{"compound": "(010)-oriented NbCuTe2 surface", "space_group": "P2_1/m, #11", "system": "3.8 Å film", "method": "DFT-HSE06", "calculated band-gap energy [eV]": 0.6}